Calculated properties

HSE gives substitutional Ni on the Al site (Ni_Al) in wurtzite aluminium nitride (charge 0, spin 3/2, about C3v symmetry, nucleus: Ni with 4 N at 1.93 to 1.95 Å, part of the defect and with the most spin) a net spin on the atom (in its Voronoi cell) of 1.978 electrons, a net s spin on the atom (in its PAW sphere) of -0.001 electrons, a net p spin on the atom (in its PAW sphere) of 0.055 electrons and a net d spin on the atom (in its PAW sphere) of 1.840 electrons.

HSE predicts that Sr on Hf's site next to a vacancy of O in monoclinic HfO2 (P21/c) (charge -1, spin 1/2, on the O site with 3 Hf at a mean 2.08 Å, about C1 symmetry, nucleus: Hf with 6 O at 2.05 to 2.18 Å, with the most spin) has a net spin on the atom (in its Voronoi cell) of 0.282 electrons, a net s spin on the atom (in its PAW sphere) of 0.006 electrons, a net p spin on the atom (in its PAW sphere) of 0.009 electrons and a net d spin on the atom (in its PAW sphere) of 0.109 electrons.